r2SCAN+rVV10 run on r-BS in R-3m finished: energy of formation = -0.49 eV/atom
DFT-r2SCAN run on Ni3RuSi4 in Pm finished: spin polarisation of the current, negative for the minority spin = 0.00 %, lowest plasma frequency of any direction = 2.14 eV, highest plasma frequency of any direction = 4.72 eV, resistivity times mean free path = 22.2 10⁻¹⁶ Ω m², resistivity times mean free path, along the best axis = 12.3 10⁻¹⁶ Ω m², resistivity times mean free path, along the worst axis = 52.7 10⁻¹⁶ Ω m²
r2SCAN+rVV10 run on Hg₂CsI₅ in No. 11 finished: energy of formation = -0.71 eV/atom
r2SCAN+rVV10 run on ThBiTe in No. 129 finished: plasma frequency along a = 5.22 eV, plasma frequency along b = 5.22 eV, plasma frequency along c = 1.29 eV, highest plasma frequency of any direction = 5.22 eV
DFT-HSE06 run on MgBaO₂ in No. 152 finished: net moment = 0.00 μB/atom
DFT-r2SCAN run on NbW4 in C2/m, (001) surface finished: surface energy = 3.61 J/m2
DFT-PBEsol run on WC-type ZrSe finished: density = 7.28 g/cm³, energy above competing phases = -149 meV/atom, states at Fermi level = 0.09 per eV per atom
r2SCAN, quasi-harmonic to first order run on anti-NiAs-type niobium nitride finished: mean linear thermal expansion at 300 K by r2SCAN = 4.9 10⁻⁶/K, mean linear thermal expansion from 300 to 1000 K by r2SCAN = 6.14 10⁻⁶/K, mean Grüneisen parameter at 300 K by r2SCAN = 1.66, thermal pressure coefficient at 300 K by r2SCAN = 4.78 MPa/K; vs observed: NbN (cubic, Fm-3m): linear thermal expansion coefficient = 10.1 10⁻⁶/K (293 to 1273 K)
DFT-r2SCAN run on MgGeO3 in P21/c finished: density = 4.27 g/cm³, energy above competing phases = 6 meV/atom, cohesive energy = 5.17 eV/atom; vs observed: MgGeO3 (ilmenite, R-3): density = 4.97 g/cm³
DFT-r2SCAN run on Fe₆TcGe in No. 65 finished: volume = 12.4 Å³/atom
AMSET without the carriers' screening of phonons (r2SCAN's bands fitted to HSE06's, with spin-orbit coupling) run on AgGaSnSe4 in I-4 finished: mobility of electrons at 900 K by AMSET = 67 cm²/(V s), peak power factor with electrons at 900 K by AMSET = 5.4 μW/(cm K²), Seebeck coefficient with 10¹⁹ electrons per cm³ at 900 K by AMSET = -232 μV/K, peak figure of merit with electrons at 900 K for an assumed lattice = 0.39, mobility of electrons at 900 K by AMSET along the second-best axis = 76 cm²/(V s), rate at which polar phonons scatter electrons in the pure crystal at 900 K = 109.2 per ps
DFT-r2SCAN run on Nb₁₂Na₃O₃₁ in No. 6 finished: energy of formation = -2.79 eV/atom
DFT-r2SCAN run on Cu₂NaO₂ in No. 62 finished: density = 5.11 g/cm³, energy above competing phases = -31 meV/atom, cohesive energy = 3.91 eV/atom
DFT-r2SCAN run on MnCa₆O₈ in No. 225 finished: shear modulus = 77 GPa, Young's modulus = 189 GPa
DFT-r2SCAN run on SrRu2O8 in R-3 finished: least plasma energy over polarisations = 0.60 eV, ratio of the second-greatest to the greatest of the three principal plasma energies = 1, share of sunlight that a flat surface absorbs = 82 %, transmittance of daylight through a film 10 nm thick = 86 %, plasmonic quality −ε1/ε2 at 633 nm = 0.00, reflectance at 633 nm = 18 %
r2SCAN, for the best-conducting or the mean polarisation run on Y₃Se₂S in No. 71 finished: energy of the lowest plasmon for the best-conducting or the mean polarisation = 2.80 eV
OFR2 run on A15 V3Pt in Pm-3n finished: energy of formation = -0.46 eV/atom
DD-r2SCANH with spin-orbit coupling run on SnSi₂O₆ in No. 15 finished: theoretical band gap = 7.40 eV
r2SCAN with the coupling to phonons run on Cd₂Ba₃Li₅ in No. 127 finished: Sommerfeld coefficient γ in r2SCAN, with any correction for spin-orbit coupling = 31.33 mJ/(mol K²)
PBEsol, with HSE06's band energies run on BaRb₂Br₄ in No. 122 finished: acoustic phonons' share of the electrons' resistance, to the nearest 5% = 0.00 %, momentum relaxation time of electrons = 7 fs, electron mobility from full matrix elements, along the best axis = 36 cm²/(V s), size of the Seebeck coefficient with 10¹⁸ electrons per cm³, by that model = 350 μV/K, electrons' density-of-states mass on HSE06's bands = 0.32 mₑ, acoustic phonons' share of the holes' resistance, to the nearest 5% = 0.00 %
r2SCAN+rVV10 run on Pd₂Se₃ in No. 59 finished: energy of formation = -0.31 eV/atom
DFT-r2SCAN run on Y₃ONS₂ in No. 12 finished: shear modulus = 52 GPa, Young's modulus = 131 GPa
DD-RSH-CAM with spin-orbit coupling run on TaLu₃O₇ in No. 20 finished: theoretical band gap = 6.32 eV
DFT-PBEsol run on Nb2InC MAX phase in P63/mmc finished: phonon-limited resistivity at 300 K along the best direction = 17.07 μΩ cm, ratio of the highest to the lowest resistivity by direction = 1.83, phonon-limited resistivity at 77 K by Ziman's formula = 2.31 μΩ cm, rise of the phonon-limited resistivity with temperature at 300 K = 0.404 % per K, Drude lifetime of the electrons at 300 K = 13.7 fs, plasma energy in PBEsol = 4.22 eV